First-principles data

Crystal & Symmetry & System & Theory & Remark & Electron effective mass [m_e] \\
\hline
C$_4$F$_6$ & R$\bar{3}$m, no. 166 & - & r2SCAN+D3(BJ) & doubtful & 8.43 \\
half-Heusler GePtTi & - & -1.2% equibiaxial strain in (110) & MS2 & doubtful & 0.57 \\
SrTa4O11 & P6322 & - & DFT-PBEsol & - & 1.87 \\
aluminum titanium tantalum oxide AlTiTaO$_6$ & P4$_2$nm, no. 102 & - & mBJ & - & 2.20 \\
C$_8$H$_4$Cr$_2$Se$_8$P$_2$ & Cmce, no. 64 & - & mBEEF & - & 4.18 \\
H$_2$HfSe & R3m, no. 160 & - & DFT (r2SCAN) & doubtful & 0.32 \\
Al$_3$As$_2$CuS$_2$ & P$\bar{4}$m2, no. 115 & - & hybrid DFT (HSE06) & doubtful & 0.30 \\
InSbSeTe$_2$ & R3m, no. 160 & - & r2SCAN+rVV10 & doubtful & 0.22 \\
hafnium oxide HfO$_2$ & Pbcn, no. 60 & - & DFT-PBEsol & - & 0.97 \\
indium aluminum gallium selenide In$_2$AlGaSe$_6$ & R3m, no. 160 & +1.5% [11$\bar{2}$0] uniaxial strain & r2SCAN+D4 & - & 0.16 \\
HgLi$_{2}$GeS$_{2}$Se$_{2}$ & Fmm2, #42 & +2% (001) biaxial strain, out-of-plane dimension fixed & DFT-PBEsol & - & 0.16 \\
C6H10Se6 & C2 & at 6 GPa & rVV10 & - & 1.10 \\